{"formula": "gaseous InMe(NMe2)", "case": "name: (dimethylamido)(methyl)indium", "xc": "G0W0@ωB97X-D3(BJ)//ωB97X-D3(BJ)", "remark": "not checked against measurements", "binding energy of occupied level 7, counted from the highest, with levels of like energy grouped [eV]": 12.7, "binding energy of occupied level 8, counted from the highest, with levels of like energy grouped [eV]": 13.4, "binding energy of occupied level 9, counted from the highest, with levels of like energy grouped [eV]": 13.9, "binding energy of occupied level 10, counted from the highest, with levels of like energy grouped [eV]": 14.6, "binding energy of occupied level 11, counted from the highest, with levels of like energy grouped [eV]": 15.0, "binding energy of occupied level 12, counted from the highest, with levels of like energy grouped [eV]": 15.5}